## elementary step WOF4(ads) + Si(ads) → WOF3(ads) + SiF(ads) on tetragonal WSi2(112) with Si termination
harmonic transition-state theory on rev-vdW-DF2 results
remark: this method missed its lab check on barriers
log10 of the site-normalized forward rate constant in s⁻¹ at unit coverages, 200 °C: 8.5
log10 of the site-normalized forward rate constant in s⁻¹ at unit coverages, 300 °C: 9.2
log10 of the site-normalized forward rate constant in s⁻¹ at unit coverages, 400 °C: 9.7

## gas-phase dissociation ZrMe4⁺ → ZrMe3 + CH3⁺
ωB97M-V//ωB97X-D3(BJ) results
remark: not checked against measurements
E_diss at 0 K: 4.35 eV

## clean W(110), C atom (bonded to 3 H and N; one of 4 alike) of intact adsorbed SiMe2(NMe2)2, coverage 0.88 per nm²
r2SCAN on r2SCAN+rVV10 geometries results
remark: at best metastable, as a reacted form is lower
Bader charge on C in the ground state: 0.28 e
net Bader charge of the core-ionized carbon atom, core-hole charge included: -0.85 e
Bader electrons gained by the adsorbate upon core-hole creation (overestimates the charge transfer): 0.47
full span of initial-state C 1s XPS shifts within the set of like atoms (highest − lowest): 0.19 eV

## gaseous nPr, name: propyl radical
ωB97M-V//ωB97X-D3(BJ) results
remark: not checked against measurements
vertical ionization energy: 8.24 eV
AIE (cation rearranges): 7.09 eV